{"compound": "rutile TiO2", "space_group": "P42/mnm", "system": "Tc on Ti's site, charge +1, spin 1, about C2 symmetry, nucleus: Ti with 6 O at 1.88 to 2.03 Å, 3.01 Å from the atom with the most spin, mean of 2 alike", "method": "DFT-HSE06", "remark": "hardly checked against measurements for such a metal", "principal ⁴⁷Ti hyperfine value (smallest in size) [MHz]": -4.18, "principal ⁴⁷Ti hyperfine value (middle in size) [MHz]": -4.68, "principal ⁴⁷Ti hyperfine value (largest in size) [MHz]": -5.63, "core-polarization part of the isotropic ⁴⁷Ti hyperfine coupling [MHz]": 0.13}